DFT results

Q: What does r²SCAN+SOC give for the strontium tin selenide Sr₃SnSe₄ (space group P4/mmm) (remark: The undoped crystal's own electrons and holes change the coefficient by 10 μV/K or more up to 10¹⁸ per cm³ at 900 K, and the second set's often at heavier doping and lower temperature too. Those values hang on the gap, and on giving electrons and holes the same relaxation time. r2SCAN usually makes a gap too narrow. HSE06 gives these bands a gap of 0.96 eV)?
A: The undoped thermopower S at 600 K with relaxation time inversely proportional to the DOS is 75 μV/K and the undoped thermopower S at 900 K with relaxation time inversely proportional to the DOS is 53 μV/K.

Task: estimate the r²SCAN+SOC result for the barium yttrium copper sulfide BaYCuS₃ (space group Cmcm).
Answer: undoped thermopower S at 900 K with relaxation time inversely proportional to the DOS -756 μV/K

Q: What does r²SCAN+SOC give for the strontium silver oxide SrAg₂O₂ (space group I4₁/amd)?
A: The undoped thermopower S at 900 K with relaxation time inversely proportional to the DOS is -973 μV/K.

Task: estimate the r²SCAN+SOC result for the barium rhodium germanide BaRh₂Ge₂ (space group I4/mmm) (remark: The undoped crystal's own electrons and holes change the coefficient by 10 μV/K or more up to 10²¹ per cm³ at 300 K, up to 10²¹ at 600 K and up to 10²¹ at 900 K, and the second set's often at heavier doping and lower temperature too. Those values, of which some even have their sign reversed, hang on the overlap, and on giving electrons and holes the same relaxation time. HSE06 gives these bands no gap).
Answer: undoped thermopower S at room temperature with relaxation time inversely proportional to the DOS 2 μV/K, undoped thermopower S at 600 K with relaxation time inversely proportional to the DOS 5 μV/K and undoped thermopower S at 900 K with relaxation time inversely proportional to the DOS 8 μV/K

Task: estimate the HSE06+SOC result for Ag₂In₂TeS₃ (space group C2).
Answer: undoped thermopower S at 900 K with relaxation time inversely proportional to the DOS -714 μV/K

Task: estimate the r²SCAN+SOC result for ZnPdTeO₆ (space group P3̄1c).
Answer: undoped thermopower S at 900 K with relaxation time inversely proportional to the DOS -559 μV/K

Task: estimate the HSE06+SOC result for the tungsten molybdenum sulfide WMoS₄ (space group Amm2).
Answer: undoped thermopower S at 900 K with relaxation time inversely proportional to the DOS 612 μV/K

Q: What does r²SCAN+SOC give for Ca₂Sb₂O₂Se₃ (space group C2/m) (remark: The undoped crystal's own electrons and holes change the coefficient by 10 μV/K or more up to 10¹⁸ per cm³ at 600 K and up to 10¹⁹ at 900 K, and the second set's often at heavier doping and lower temperature too. Those values hang on the gap, and on giving electrons and holes the same relaxation time. r2SCAN usually makes a gap too narrow. HSE06 gives these bands a gap of 0.63 eV)?
A: The undoped thermopower S at room temperature with relaxation time inversely proportional to the DOS is 424 μV/K, the undoped thermopower S at 600 K with relaxation time inversely proportional to the DOS is 240 μV/K and the undoped thermopower S at 900 K with relaxation time inversely proportional to the DOS is 177 μV/K.

Task: estimate the HSE06+SOC result for the strontium tin bismuth phosphide Sr₂SnBiP (space group P2₁/m).
Answer: undoped thermopower S at room temperature with relaxation time inversely proportional to the DOS -640 μV/K, undoped thermopower S at 600 K with relaxation time inversely proportional to the DOS -375 μV/K and undoped thermopower S at 900 K with relaxation time inversely proportional to the DOS -269 μV/K

Task: estimate the r²SCAN+SOC result for the magnesium titanium iridium boride Mg₂TiIr₅B₂ (space group P4/mbm) (remark: The undoped crystal's own electrons and holes change the coefficient by 10 μV/K or more up to 10²¹ per cm³ at 300 K, up to 10²¹ at 600 K and up to 10²¹ at 900 K, and the second set's often at heavier doping and lower temperature too. Those values hang on the overlap, and on giving electrons and holes the same relaxation time. r2SCAN can close a real gap).
Answer: undoped thermopower S at room temperature with relaxation time inversely proportional to the DOS -5 μV/K, undoped thermopower S at 600 K with relaxation time inversely proportional to the DOS -11 μV/K and undoped thermopower S at 900 K with relaxation time inversely proportional to the DOS -16 μV/K

Q: What does r²SCAN+SOC give for the silver copper sulfide Ag₃CuS₂ (space group I4₁/a) (remark: The undoped crystal's own electrons and holes change the coefficient by 10 μV/K or more up to 10¹⁸ per cm³ at 900 K, and the second set's often at heavier doping and lower temperature too. Those values hang on the gap, and on giving electrons and holes the same relaxation time. r2SCAN usually makes a gap too narrow. HSE06 gives these bands a gap of 1.94 eV)?
A: The undoped thermopower S at 900 K with relaxation time inversely proportional to the DOS is -754 μV/K.

Task: estimate the r²SCAN+SOC result for 2H-MoS₂ (space group P6₃/mmc) (remark: The undoped crystal's own electrons and holes change the coefficient by 10 μV/K or more up to 10¹⁸ per cm³ at 900 K, and the second set's often at heavier doping and lower temperature too. Those values hang on the gap, and on giving electrons and holes the same relaxation time. r2SCAN usually makes a gap too narrow. HSE06 gives these bands a gap of 1.46 eV).
Answer: undoped thermopower S at 600 K with relaxation time inversely proportional to the DOS 729 μV/K and undoped thermopower S at 900 K with relaxation time inversely proportional to the DOS 511 μV/K

Q: What does r²SCAN+SOC give for La₄O₄Se₃ (space group Amm2)?
A: The undoped thermopower S at 900 K with relaxation time inversely proportional to the DOS is -819 μV/K.

Task: estimate the HSE06+SOC result for the copper magnesium tin telluride Cu₂MgSnTe₄ (space group I4̄).
Answer: undoped thermopower S at room temperature with relaxation time inversely proportional to the DOS -456 μV/K, undoped thermopower S at 600 K with relaxation time inversely proportional to the DOS -269 μV/K and undoped thermopower S at 900 K with relaxation time inversely proportional to the DOS -169 μV/K

Task: estimate the r²SCAN+SOC result for the mercury cadmium selenide Hg₃CdSe₄ (space group Pmn2₁) (remark: The undoped crystal's own electrons and holes change the coefficient by 10 μV/K or more up to 10¹⁹ per cm³ at 300 K, up to 10²⁰ at 600 K and up to 10²⁰ at 900 K, and the second set's often at heavier doping and lower temperature too. Those values, of which some even have their sign reversed, hang on the gap, and on giving electrons and holes the same relaxation time. r2SCAN can close a real gap. HSE06 gives these bands a gap of 0.21 eV).
Answer: undoped thermopower S at room temperature with relaxation time inversely proportional to the DOS -72 μV/K, undoped thermopower S at 600 K with relaxation time inversely proportional to the DOS -53 μV/K and undoped thermopower S at 900 K with relaxation time inversely proportional to the DOS -46 μV/K

Task: estimate the r²SCAN+SOC result for Mg3Hf2ZrN6 (space group C2/m).
Answer: undoped thermopower S at 900 K with relaxation time inversely proportional to the DOS -737 μV/K

Q: What does HSE06+SOC give for AgCdInS3 (space group Cm)?
A: The undoped thermopower S at 900 K with relaxation time inversely proportional to the DOS is -677 μV/K.

Task: estimate the HSE06+SOC result for Y₂Ag₂Te₃Se (space group Cm).
Answer: undoped thermopower S at 600 K with relaxation time inversely proportional to the DOS 766 μV/K and undoped thermopower S at 900 K with relaxation time inversely proportional to the DOS 481 μV/K

Task: estimate the HSE06+SOC result for the titanium boride Ti₃B₄ (space group Immm).
Answer: undoped thermopower S at room temperature with relaxation time inversely proportional to the DOS -11 μV/K, undoped thermopower S at 600 K with relaxation time inversely proportional to the DOS -17 μV/K and undoped thermopower S at 900 K with relaxation time inversely proportional to the DOS -21 μV/K

Task: estimate the r²SCAN+SOC result for SrCuSbTe₃ (space group P2₁/m) (remark: The undoped crystal's own electrons and holes change the coefficient by 10 μV/K or more up to 10¹⁹ per cm³ at 600 K and up to 10²⁰ at 900 K, and the second set's often at heavier doping and lower temperature too. Those values, of which some even have their sign reversed, hang on the gap, and on giving electrons and holes the same relaxation time. r2SCAN usually makes a gap too narrow. HSE06 gives these bands a gap of 0.89 eV).
Answer: undoped thermopower S at room temperature with relaxation time inversely proportional to the DOS -716 μV/K, undoped thermopower S at 600 K with relaxation time inversely proportional to the DOS -336 μV/K and undoped thermopower S at 900 K with relaxation time inversely proportional to the DOS -199 μV/K

Task: estimate the r²SCAN+SOC result for the yttrium rhodium silicide YRh₃Si₂ (space group Imma) (remark: The undoped crystal's own electrons and holes change the coefficient by 10 μV/K or more up to 10²¹ per cm³ at 300 K, up to 10²¹ at 600 K and up to 10²¹ at 900 K, and the second set's often at heavier doping and lower temperature too. Those values hang on the overlap, and on giving electrons and holes the same relaxation time).
Answer: undoped thermopower S at room temperature with relaxation time inversely proportional to the DOS -6 μV/K, undoped thermopower S at 600 K with relaxation time inversely proportional to the DOS -6 μV/K and undoped thermopower S at 900 K with relaxation time inversely proportional to the DOS -5 μV/K

Task: estimate the r²SCAN+SOC result for the cadmium zinc telluride Cd₃ZnTe₄ (space group P4̄3m).
Answer: undoped thermopower S at 600 K with relaxation time inversely proportional to the DOS -888 μV/K and undoped thermopower S at 900 K with relaxation time inversely proportional to the DOS -589 μV/K

Task: estimate the r²SCAN+SOC result for the cobalt scandium chloride CoSc₇Cl₁₂ (space group R3̄) (remark: The undoped crystal's own electrons and holes change the coefficient by 10 μV/K or more up to 10¹⁹ per cm³ at 300 K, up to 10²¹ at 600 K and up to 10²¹ at 900 K, and the second set's often at heavier doping and lower temperature too. Those values hang on the gap, and on giving electrons and holes the same relaxation time. r2SCAN usually makes a gap too narrow. HSE06 gives these bands a gap of 0.65 eV).
Answer: undoped thermopower S at room temperature with relaxation time inversely proportional to the DOS 388 μV/K, undoped thermopower S at 600 K with relaxation time inversely proportional to the DOS 252 μV/K and undoped thermopower S at 900 K with relaxation time inversely proportional to the DOS 208 μV/K

Task: estimate the r²SCAN+SOC result for AgCuHgSiS4 (space group I-4) (remark: The undoped crystal's own electrons and holes change the coefficient by 10 μV/K or more up to 10¹⁸ per cm³ at 600 K and up to 10¹⁹ at 900 K, and the second set's often at heavier doping and lower temperature too. Those values, of which some even have their sign reversed, hang on the gap, and on giving electrons and holes the same relaxation time. r2SCAN usually makes a gap too narrow. HSE06 gives these bands a gap of 1.45 eV).
Answer: undoped thermopower S at 600 K with relaxation time inversely proportional to the DOS -469 μV/K and undoped thermopower S at 900 K with relaxation time inversely proportional to the DOS -292 μV/K

Q: What does HSE06+SOC give for the silver bismuth titanium sulfide Ag₃Bi₃TiS₈ (space group R3̄m)?
A: The undoped thermopower S at 600 K with relaxation time inversely proportional to the DOS is 620 μV/K and the undoped thermopower S at 900 K with relaxation time inversely proportional to the DOS is 472 μV/K.

Q: What does HSE06+SOC give for chalcopyrite ZnSnP2 (space group I-42d)?
A: The undoped thermopower S at 900 K with relaxation time inversely proportional to the DOS is -874 μV/K.

Task: estimate the r²SCAN+SOC result for CsPdCl3 (space group Ibam) (remark: The undoped crystal's own electrons and holes change the coefficient by 10 μV/K or more up to 10¹⁸ per cm³ at 900 K, and the second set's often at heavier doping and lower temperature too. Those values hang on the gap, and on giving electrons and holes the same relaxation time. r2SCAN usually makes a gap too narrow. HSE06 gives these bands a gap of 3.05 eV; The holes are so heavy that they may hop rather than move in bands, which the calculation assumes).
Answer: undoped thermopower S at 900 K with relaxation time inversely proportional to the DOS -780 μV/K

Q: What does r²SCAN+SOC give for YbCuBi (space group P63mc) (remark: The undoped crystal's own electrons and holes change the coefficient by 10 μV/K or more up to 10²¹ per cm³ at 300 K, up to 10²¹ at 600 K and up to 10²¹ at 900 K, and the second set's often at heavier doping and lower temperature too. Those values, of which some even have their sign reversed, hang on the overlap, and on giving electrons and holes the same relaxation time. r2SCAN can close a real gap. HSE06 gives these bands no gap)?
A: The undoped thermopower S at room temperature with relaxation time inversely proportional to the DOS is -81 μV/K, the undoped thermopower S at 600 K with relaxation time inversely proportional to the DOS is -71 μV/K and the undoped thermopower S at 900 K with relaxation time inversely proportional to the DOS is -55 μV/K.

Task: estimate the HSE06+SOC result for the tungsten nickel boride W₂NiB₂ (space group Immm).
Answer: undoped thermopower S at room temperature with relaxation time inversely proportional to the DOS 3 μV/K, undoped thermopower S at 600 K with relaxation time inversely proportional to the DOS 4 μV/K and undoped thermopower S at 900 K with relaxation time inversely proportional to the DOS 5 μV/K

Task: estimate the r²SCAN+SOC result for full-Heusler Fe₂TiSi (remark: The undoped crystal's own electrons and holes change the coefficient by 10 μV/K or more up to 10¹⁸ per cm³ at 600 K and up to 10¹⁹ at 900 K, and the second set's often at heavier doping and lower temperature too. Those values hang on the gap, and on giving electrons and holes the same relaxation time).
Answer: undoped thermopower S at 600 K with relaxation time inversely proportional to the DOS 634 μV/K and undoped thermopower S at 900 K with relaxation time inversely proportional to the DOS 423 μV/K

Q: What does HSE06+SOC give for Bi4In2S9 (space group P-3c1)?
A: The undoped thermopower S at 600 K with relaxation time inversely proportional to the DOS is -422 μV/K and the undoped thermopower S at 900 K with relaxation time inversely proportional to the DOS is -264 μV/K.

Task: estimate the HSE06+SOC result for the cesium potassium antimonide CsK₂Sb (space group Fm3̄m).
Answer: undoped thermopower S at 900 K with relaxation time inversely proportional to the DOS -845 μV/K